Simulation summary

When the reaction Pt(MeCp)(CH3)2* → Pt(CH3)2* + (MeCp)* on Si-terminated PtSi(011) (axes b < a < c) is calculated with optB88-vdW//rev-vdW-DF2 (remark: this method puts whole depositions too far uphill; a pose with a barely broken bond is lower), the energy of reaction with all species adsorbed separately is -0.54 eV. When the reaction [C6H18NSi2]* + MoO2Cl2 → Cl* + [C6H18NSi2]MoO2Cl* at a full inhibitor layer of hexamethyldisilazane (bound by SiMe3(NHSiMe3) → Si2C6H18N* + ½ H2; 1.7 per nm²) on bare (100) face of TiN (1.78 nm² of surface per supercell) is calculated with r²SCAN+rVV10 (remark: not checked against measurements; its electronic state is in doubt), the energy of the separated products relative to the separated reactants is -0.17 eV.